Benchmark for Mo3S3I (R-3)

### Lattice constant a
| source | value | notes |
|---|---|---|
| experiment | 9.64 Å | - |
| DFT-r2SCAN | 9.744 Å | calculated |

### Band gap
| source | value | notes |
|---|---|---|
| experiment | 0 eV | a metal, no gap |
| DFT-HSE06 | 0.00 eV | calculated |
| r2SCAN+rVV10 | 0.00 eV | calculated |
| DFT-r2SCAN | 0.00 eV | calculated |

### Lattice constant c
| source | value | notes |
|---|---|---|
| experiment | 10.44 Å | - |
| DFT-r2SCAN | 10.53 Å | calculated |